Fe4Ir4Mn4Al3Ga (space group P-43m) by DFT (PBEsol) => excess enthalpy over a mechanical mixture of F-43m FeIrMnGa and F-43m FeIrMnAl -1.312 meV/atom, G_VRH 74.66 GPa, Young's modulus (Voigt–Reuss–Hill average) 195.7 GPa, highest zone-center phonon frequency of the computed cell 355.0 1/cm, isotropic Poisson ratio (VRH) 0.311